First-principles data

When a neutral O monovacancy in olivine AsLiNiO₄ is calculated with DFT (r2SCAN), the change of the net moment by a vacancy is 0.00 μB.